Calculated properties

trigonal Hf1 Hg1 N2 (P3m1) was studied in r2SCAN+D3(BJ)-ATM (remark: without LO-TO splitting), where its highest optical phonon frequency at Γ equals 672 cm-1.
tetragonal Al6 Sr1 (P4/mmm) was studied in LDA, where its calculated band-gap energy equals 0.00 eV.
orthorhombic Fe1 In2 (Fddd) was studied in PET-OMat-S (machine-learned potential) (remark: not the ground state; doubtful: it relaxed to a cell whose proportions differ from the given one's by over 8%), where its cell volume per atom equals 20.1 Å3/atom.
Within SCAN+rVV10, orthorhombic Cd8 Se1 Te7 (Pmm2) is found to have a hole effective mass (harmonic mean over directions) of 0.177 m0.
orthorhombic Ge4 Se1 Te3 (Pmc2_1) (-1.5% biaxial strain parallel to (001)) was studied in HSE06, where its calculated band-gap energy equals 0.46 eV.
Within DD-r2SCANH, orthorhombic Mg4 S1 Se3 (Amm2) (+3.6% (001) biaxial strain, out-of-plane dimension fixed) is found to have a calculated smallest direct gap of 4.160 eV.
orthorhombic Ir1 Ni1 Pd4 (Amm2) (-1.5% biaxial strain parallel to (001)) was studied in MACE-MPA-0 (machine-learned potential), where its strain energy per atom equals 5.775 meV atom⁻¹ and its mean in-plane normal stress in the tension-positive convention equals -4.313 GPa.
monoclinic S (C2/c) (P = 8 GPa) was studied in HSE06+D3, where its me* equals 0.59 m0.
tetragonal Fe1 La1 Si3 (I4mm) (-3% uniaxial strain parallel to [110]) was studied in r²SCAN, where its cell volume per atom equals 16.6 Å3/atom.
Within TPSS, BaZnGa2Cd (I-4m2) is found to have a N(E) within ~0.2 eV of EF of 0.414 states/eV per atom.
monoclinic C1 Fe2 Sc2 Sn2 (C2/m) (↑↓↑↓ spin stacking of (010) planes) was studied in LDA, where its magnetization M equals 0.00 μ_B/atom.
rhombohedral Ba1 O8 Pt4 (R-3m) was studied in PBEsol+SOC (remark: doubtful: a missing or small moment may come from starting with too little spin, or none), where its calculated band-gap energy equals 0.00 eV.